Calculated properties

| compound | space group | case | theory | remark | result |
|---|---|---|---|---|---|
| MgPd2Ga | Cmcm | - | r2SCAN | - | unit-cell parameter a 6.155 Å; lattice parameter b 8.827 Å; lattice constant c 4.404 Å; ρ_calc 8.519 g/cc; mean NN distance 2.658 Å |
| Ir3Ga | P4/mmm | - | r2SCAN | - | ρab (phonon-limited, 300 K) 13.14 uOhm cm; e-ph resistivity at 300 K (I ∥ c) 21.39 uOhm cm; total EPC strength λ 0.532; mean free path of electrons at 300 K 5.634 nm |
| SrPd2P4 | I4/mmm | - | WC | - | DOS within ~0.2 eV of EF 0.174 states/eV per atom |
| BeAg2TiSe4 | I-42m | - | PBEsol | doubtful | mean high-frequency relative permittivity 10.19; polarization-averaged long-wavelength refractive index 3.193 |
| CdI2-type silicon(IV) sulfide | - | +0.5% uniaxial deformation along [11-20] | r²SCAN0 | - | computed direct gap Eg,dir 3.860 eV |
| BaHfBi2O8 | C2/m | - | r2SCAN | - | me* 0.32 m_e |
| Ni2SnGe3 | Pn-3m | - | AM05 | - | enthalpy of formation -0.20 eV atom⁻¹ |
| MgTlAsCl6 | P312 | - | rVV10+SOC | - | me* 0.96 m_e |
| NaAgGa2S2Te2 | C2 | - | HSE06 | - | computed band gap 2.23 eV |
| ZrPtPd2 | P4/mmm | - | HSE06 | - | θD from elastic constants 359.1 K |
| MnAg2 | P4/nmm | - | HSE06 | not the ground state; doubtful; without LO-TO splitting | ω_max(Γ) 189 cm-1 |
| ordered In0.6Al0.4P | I-4m2 | biaxial ε∥ = -1%, (001) plane | GFN1-xTB (tight binding) | - | volume 24.2 Å3/atom |